First-principles data

We ran r²SCAN on orthorhombic CaMg4Pd (Pmma) and found that its unscreened plasma energy of free electrons is 5.18 eV, its least unscreened plasma energy over polarisations is 4.54 eV, its lowest plasmon is 9.54 eV, its plasmonic quality −ε1/ε2 at 633 nm is 0.99, its sunlight absorbed by an opaque piece is 22 % and its daylight through a 10 nm film is 32 %.

We ran r²SCAN on monoclinic Ba3Pt2Sn4 (C2/m) and found that its mean interband ε2 from 800 to 2500 nm is 25.